Within ωB97M-V/C-PCM//B3LYP-D4, the aqueous cleavage of the Si-N bond of Si(NH2)3-NHSiH3 (a cluster model of silicon nitride) by water (helped by ethylenediamine) (3 further explicit waters, etchant at 1 mol/L, associative path) (remark: this method missed its lab check) is found to have a free energy of adduct intermediate IM3 with respect to the isolated reactants at 25 °C of 6.1 kJ/mol, a ΔG(isolated reactants → H-transfer TS4) at 25 °C of 79.6 kJ/mol, a Gibbs free energy of the fourth intermediate (adduct) relative to the separated reactants at 25 °C of 66.3 kJ/mol, a relative Gibbs energy of intermediate 5 (adduct, 25 °C, separated reactants = 0) of 38.4 kJ/mol, a free energy of the sixth transition state (Si-N bond breaking) relative to the isolated reactants at 25 °C of 51.5 kJ/mol and a free energy of the product complex with respect to the isolated reactants at 25 °C of -9.5 kJ/mol.
Antisite arsenic on the boron sublattice in cubic boron arsenide (F$\bar{4}$3m) (lowest-energy configuration for each charge state) was studied in HSE06 (remark: not checked against measurements), where its principal value of the isotropic elastic dipole tensor, P, for q = 0 (positive = expansive) equals 16.2 eV.
Within LAK on r2SCAN geometries, a Zn atom (neighbours O at 1.85, 1.95 and 2.01 Å; nearest metal Zn at 3.03 Å; 3.72 Å from the defect) at an O vacancy holding one H (charge 0; as H on metal; the missing O was bonded to 3 In and 1 Zn; nearest metals In at 2.0 Å, In at 2.1 Å, Zn at 2.4 Å, Zn at 3.2 Å and Zn at 3.2 Å) in a-InGaZnO (In:Ga:Zn = 2:1:3) (remark: a learned potential made the glass; it may ionize in a larger cell; this form is never the stable one in HSE06) is found to have an integrated s spin density within the atom's PAW sphere of 0.030 electrons, a p-projected spin density integrated over the atomic PAW sphere of 0.035 electrons and a d contribution to the atomic spin moment inside the PAW sphere of 0.013 electrons.
ZnEt2 adsorbed on hydroxylated wurtzite ZnO(10-10), with 3.0 terminal OH, 3.0 bridging OH and 3.0 H2O per nm² (undissociated, 0.75 molecules/nm²) was studied in rev-vdW-DF2//r2SCAN+rVV10 (remark: not checked against measurements), where its electronic adsorption energy ΔE$_{ads}$, exothermic negative equals -0.59 eV.
silicon nitride Si-N hydrolysis (aqueous, H$_2$PO$_4$⁻-assisted, cluster model Si(NHSiH$_3$)$_2$(NH$_2$)-NH$_2$) (associative attack at 1 molar etchant, with 3 more water molecules included explicitly) was studied in r2SCAN-D4/SMD//B3LYP-D4 (remark: this method missed its lab check), where its free energy of adduct intermediate IM3 with respect to the isolated reactants at 25 °C equals -5.8 kJ/mol, its Gibbs free energy of the fourth intermediate (adduct) relative to the separated reactants at 25 °C equals -23.3 kJ/mol, its ΔG(TS5, Si-O breaking) at 25 °C relative to separated reactants equals 21.4 kJ/mol, its relative Gibbs energy of intermediate 5 (adduct, 25 °C, separated reactants = 0) equals -24.3 kJ/mol, its free energy of the sixth transition state (Si-N bond breaking) relative to the isolated reactants at 25 °C equals -5.8 kJ/mol and its free energy of the product complex with respect to the isolated reactants at 25 °C equals -66.2 kJ/mol.
Within a mean-field microkinetic model on optB88-vdW//rev-vdW-DF2 (worse than guessing on published processes), thermal ALD of Rh on Rh(111) from RhCp(CO)2, then HCHO (doses: 10 Pa for 2 s then 100 Pa for 10 s, with 5 s purges) (remark: this model missed its lab check; the model has no sink for the precursor's carbon, so any that stays limits growth; self-limited growth, with solid C favoured; not yet steady; may be a numerical spike) is found to have a net growth per cycle of rhodium at a deposition temperature of 100 °C of 0.21 atoms/nm².
Within ωB97M-V/SMD//B3LYP-D4 with no outer waters and a literature proton hydration energy, the conversion of aqueous [Cu(NH$_2$OH)(H$_2$O)$_5$]²⁺ to [Cu(NH$_2$OH)(OH)(H$_2$O)$_3$]⁺ and H⁺ accompanied by loss of one H$_2$O (ligand, in any protonation state: hydroxylamine) (remark: this method missed its lab check; the method's mean absolute error on like measurements is 4.1 log units) is found to have a negative base-10 logarithm of the acid dissociation constant at 25 °C of 2.4 and a standard Gibbs free energy of reaction at 25 °C of 13.6 kJ/mol.
Within ωB97M-V/SMD//B3LYP-D4, the aqueous cleavage of the Si-O bond of SiH3-OSiH3 (a cluster model of hydrogen silsesquioxane) by acid hydrolysis with H3O⁺ (associative attack at 1 molar etchant, with 3 more water molecules included explicitly) (remark: this method missed its lab check; probably too high, as the hydronium must stay beside the bond) is found to have a ΔE$_{el}$(separated reactants → reactant complex) of -19.1 kJ/mol, an electronic energy of formation of the first intermediate (adduct) from the isolated reactants of 7.2 kJ/mol, an electronic energy of the hydrogen-transfer transition state (TS2) referenced to the infinitely separated reactants of 9.5 kJ/mol, an electronic energy of the addition intermediate Int2 relative to the separated-reactant asymptote of 7.7 kJ/mol, a third-transition-state electronic energy ΔE measured from the isolated reactants (Si–O bond scission accompanied by H transfer) of 16.1 kJ/mol and an electronic energy ΔE of the product complex referenced to the free reactants of -3.1 kJ/mol.
Within LAK on r2SCAN geometries, Ge:Al (Fd-3m, 3.12 at.% substitutional, N_Al = 1.4×10²¹ cm⁻³) (neutral dopants in a periodic supercell, undoped r2SCAN lattice parameters, without SOC, CBM taken at L) (remark: not checked against measurements) is found to have a band velocity at the Fermi surface normalized to the undoped band's (corrected for the dopant array's band folding) of 0.99, a Bloch character of the unfolded band at the Fermi energy of 92 %, an Al character of the band at the Fermi surface of 3.4 % and a projected weight of the undoped band on the atom to be replaced, at the Fermi surface of 3.1 %.
the gas-phase reaction Cr(CO)5(CNMe) → Cr(CO)4(CNMe) + CO (CNMe: methyl isocyanide) was studied in CCSD(T)//PBE0-D3(BJ) (remark: the program warned about an electronic state), where its reaction enthalpy for bond cleavage at 298 K equals 173.9 kJ/mol.
the reaction Sc(Me-amd)Cp2(g) + 5/2 [AlCl3]2(g) + 7 H2(g) → Al3Sc(s) + Al(Me-amd)Cl2(g) + AlCp(g) + CpH(g) + 13 HCl(g) (Me-amd: N,N'-dimethylacetamidinate) was studied in ωB97M(2) with measured sublimation enthalpies and rev-vdW-DF2's formation energy of the solid (remark: the same calculation in ωB97M-V missed its lab check), where its ΔH(298 K) of reaction equals 18.09 eV.
The reaction B-O + H2 → B-H + H-O of one molecule with one B-O bond in Si$_{28}$B$_6$P$_4$O$_{75}$ model of BPSG with three B and two P for every 14 Si (one representative bond, r = 1.35 Å, attacked atom B (neighbors O ×3), leaving atom O (neighbors B ×1, Si ×1, bond angle 149°)) was studied in r2SCAN+rVV10 (remark: this method missed its lab check on reaction energies; the glass is a bond-switching model; the attacked bond doesn't fully break), where its E(product) − E(empty glass) − E(free molecule) equals 0.72 eV.
CH$_3$CH(CH$_3$)CH$_3$* dissociation to CH$_3$C(CH$_3$)CH$_3$* + H* over ε-TaN(10$\bar{1}$1) with N termination was studied in RPBE//rev-vdW-DF2 (remark: not checked against measurements), where its reaction energy with each species adsorbed separately equals -0.01 eV.
a near-interface Ga dangling bond with three As back-bonds at HfO$_2$/GaAs(110) (1.0 Å into the GaAs from interface 1, the upper (110) face of GaAs against HfO2, total charge 0, reaction: Ga• + H2 → Ga-H + H) was studied in HISS + transition-state theory with a kT/h prefactor (remark: one path at one site in one model; the H2 is bound to the site; the released atom ends up bonded, not free; an end point may not be fully relaxed; the products have a lower arrangement; not checked against measurements), where its log10(k$_{reverse}$ [s⁻¹]) at 125 °C, incl. ZPE equals 7.8 and its log10(k$_{reverse}$ [s⁻¹]) at 400 °C, incl. ZPE equals 10.1.
the reaction Mo(acac)3(g) + 4 chd(g) → Mo(s) + 7/2 cyclo[CH2CH2CH2CH2CHCH](g) + 3 CH3CCC(CH3)O(g) + 3 CO(g) (acac: acetylacetonate, chd: 1,3-cyclohexadiene) was studied in RPBE//rev-vdW-DF2 (remark: this method missed its lab check, putting depositions too far uphill), where its ΔE$_{elec}$ of reaction equals 5.53 eV, its Gibbs free energy of reaction at 200 °C and 1 bar partial pressure of each gas equals 1.18 eV, its Gibbs free energy of reaction at 300 °C and 1 bar partial pressure of each gas equals 0.33 eV and its Gibbs free energy of reaction at 400 °C and 1 bar partial pressure of each gas equals -0.50 eV.
lanthanum- and titanium-doped Pca2_1 Hf$_{0.5}$Zr$_{0.5}$O$_2$ with the two dopants on 6.25% and 3.12% of the cation sites respectively and 1.56% of the O sites vacant for charge compensation (zero external stress, random alloy modelled by one Zr$_{15}$Hf$_{14}$La$_2$TiO$_{63}$ SQS) was studied in r2SCAN+rVV10, where its CN_eff(Ti) equals 5.7, its mean Ti bond length equals 2.013 Å, its CN_eff(O) equals 3.3 and its mean O bond length equals 2.135 Å.
Within DLPNO-CCSD(T)/CBS//B3LYP-D4 plus ωB97M-V/SMD solvation with no outer waters, the ligand substitution [Ru(H$_2$O)$_6$]²⁺ + C$_2$H$_3$O$_2$⁻ ⇄ [Ru(C$_2$H$_3$O$_2$)(H$_2$O)$_5$]⁺ + H$_2$O in aqueous medium (ligand, in any protonation state: acetate) (remark: the same calculation in ωB97M-V/SMD missed its lab check; the method's mean absolute error on like measurements is 9.5 log units) is found to have a base-10 logarithm of the binding constant K at 25 °C of 8.8.
scission of C$_2$H$_5$* into C$_2$H$_4$* and H* on the (100) face of the δ phase of Ni$_2$Si terminated by Ni (axes b < a < c) was studied in rev-vdW-DF2 (remark: not checked against measurements), where its reaction energy with each species adsorbed separately equals -0.16 eV.
Within r2SCAN+rVV10//rev-vdW-DF2, O2 adsorbed on Ru(0001) precovered with 1.9 chd per nm² (1.59 nm² cell, chd: 1,3-cyclohexadiene) (remark: the same calculation in rev-vdW-DF2 missed its lab check on clean surfaces; an adsorbed state may be short-lived; only a state on top of the layer, and a chemisorbed one may have been missed) is found to have an adsorbate binding energy (negative = attractive) of -0.24 eV.
Nickel-site tin in nickel monosilicide (NiSi) (Pnma) was studied in r2SCAN (remark: not checked against measurements), where its defect formation energy relative to the lowest-energy Sn site at the Ni-rich limit where a native defect becomes spontaneous equals 4.46 eV, its defect formation energy relative to the lowest-energy Sn site at the Si-rich limit where a native defect becomes spontaneous equals 0.25 eV and its formation energy above that of the most favorable Sn site, for chemical potentials at the middle of their allowed range equals 2.35 eV.
Within r2SCAN-D4//PBE0-D3(BJ), the gas-phase reaction Si(CH3)3(N(C(CH3)(NCH3))(CH3)) → HMe-amd + Si(CH2)(CH3)2 (HMe-amd: N,N'-dimethylacetamidine) (remark: not checked against measurements) is found to have a Δ$_r$H(298 K) of 260.4 kJ/mol.
an isolated neutral O–Lu atom pair (lowest electronic state found, relative to the separated-atom limit) was studied in scalar-relativistic CCSD(T) (remark: not checked against measurements), where its pair potential V(r) at r = 1.1 Å equals 23.32 eV, its pair potential V(r) at r = 1.2 Å equals 11.35 eV, its pair potential V(r) at r = 1.3 Å equals 3.736 eV, its pair potential V(r) at r = 1.4 Å equals -1.138 eV and its pair potential V(r) at r = 1.5 Å equals -4.139 eV.
the gas-phase dissociation Ti(NH2)2(NMe2) → Ti(NH2)(NMe2) + NH2 was studied in r2SCAN-D4//ωB97X-D3(BJ) (remark: not checked against measurements; a structure keeps a stray imaginary mode), where its bond strength (BDE, 0 K) equals 3.99 eV.
Arsenic at an interstitial site in 2H-aluminum nitride (most stable configuration on the diffusion path) was studied in HSE06 (remark: a rival form or path lies close; not checked against measurements), where its lowest eigenvalue of the elastic dipole tensor in charge state -1, with the Fermi level at the VBM (positive for lattice expansion) equals 23.7 eV, its intermediate principal value of the elastic dipole tensor (positive = expansive) for charge state -1, Fermi level at the VBM equals 34.4 eV and its highest elastic dipole principal value for the defect with charge -1, Fermi level at the top of the valence band (expansion positive) equals 37.5 eV.
Within r2SCAN ΔSCF on r2SCAN+rVV10 geometries, a Hf atom (bonded to 4 Cl, and to 2 O of the surface) of intact adsorbed HfCl4 on OH-terminated amorphous SiO$_2$ (4.1 OH nm⁻²) (θ = 0.69 nm⁻²) (remark: not checked against measurements; one small patch, and a learned potential made the glass; the surface is metastable, as it has a lower form; less sure for a transition metal in a compound) is found to have a XPS chemical shift of Hf 4f7/2 vs. Hf bonded to 4 Cl in HfCl$_4$(g) of -1.27 eV, a Hf 4f7/2 binding-energy shift excluding final-state relaxation, relative to Hf coordinated to 4 Cl in gaseous HfCl$_4$ of -0.53 eV and a final-state term of ΔBE(Hf 4f7/2) vs. gas-phase HfCl$_4$ (reference Hf bonded to 4 Cl) of -0.74 eV.
gaseous SiMe2(OtBu) (name: (tert-butoxo)dimethylsilicon) was studied in binary-encounter-Bethe (BEB) theory on Hartree-Fock orbitals with an ωB97M-V threshold (remark: not checked against measurements), where its maximum total electron-impact ionization cross section equals 20.8 Å² and its energy of the electron-impact ionisation cross-section maximum equals 75 eV.
Within HSE06 + Boltzmann transport with a constant mean free path, HfRh$_3$ (Pm$\bar{3}$m) (r²SCAN geometry) (remark: the same calculation in r2SCAN missed its lab check) is found to have an ordinary low-field Hall coefficient R$_H$ at 295 K (negative for electrons) of 1.62 ×10⁻¹⁰ m³/C.
Within RPBE on r2SCAN geometries, molybdenum-site ruthenium in molybdenum monocarbide (MoC) (P$\bar{6}$m2) (remark: not checked against measurements) is found to have a solution energy of Ru relative to bulk Ru and bulk Mo of 0.94 eV.
Within r2SCAN + T-matrix and Boltzmann transport, beryllium-site gallium in alpha-beryllium oxide (q = +1, defect density 1×10²⁰ cm⁻³, RTA at 300 K, without phonon-carrier scattering) (remark: this method missed its lab check on dopants that give free carriers; the defect's scattering is probably a little low) is found to have a phonon frequency at 50% cumulative lattice thermal conductivity of 11 THz and a phonon mean free path (MFP) at which cumulative κ reaches 50% of the total of 44 nm.
Within r2SCAN-D4/SMD//B3LYP-D4, the aqueous cleavage of the Ge-Si bond of GeH2(SiH3)-SiH3 (a cluster model of SiGe) by acid hydrolysis with H3O⁺ (3 further explicit waters, etchant at 1 mol/L, direct path with no adduct) (remark: this method missed its lab check; the change with temperature is unreliable; ωB97M-V's barriers for Ge and SiGe are far above those from measured etch rates) is found to have a base-10 logarithm of the per-bond Eyring rate in s⁻¹ at 80 °C and an etchant concentration of 1 mol L⁻¹ of -16.8 and a base-10 logarithm of the per-bond Eyring rate in s⁻¹ at 160 °C and an etchant concentration of 1 mol L⁻¹ of -12.9.
Within ωB97M-V//r2SCAN+rVV10, atomic N adsorbed on hydroxylated β-Ga2O3(010), with 5.8 terminal OH and 5.8 bridging OH per nm² (coverage 0.73 per nm², reacted: NOH (with OH from the surface, on Ga)) (remark: not checked against measurements; other products may be lower) is found to have an adsorption energy of the reacted state relative to the gas-phase molecule (negative if exothermic) of -1.51 eV.
Within r2SCAN+rVV10//rev-vdW-DF2, hafnium diphosphide (HfP$_2$) (Pnma) (remark: not checked against measurements) is found to have a harmonic formation enthalpy at 298 K relative to solid Hf and black P of -1.045 eV per atom.